Calculated properties

Crystal; Space group; Theory; Formation energy per atom [eV per atom]; experiment
PtS2; Pa-3; DFT (LDA); -0.3; PtS2 (trigonal, P-3m1): formation enthalpy -109 kJ/mol